Computed values

- BaWF8 (P21/c): DFT-r2SCAN density 5.21 g/cm³, energy above competing phases -33 meV/atom, cohesive energy 5.02 eV/atom
- MgOs2O6 (R3): DFT-HSE06 computed least direct gap 1.97 eV, density 8.30 g/cm³, energy above competing phases 110 meV/atom
- CuFeSc2O6 (Amm2, #38): r2SCAN+U volume 11.0 Å³ per atom
- IrSbP (Pbca, #61): DFT-r2SCAN net moment 0.00 μB per atom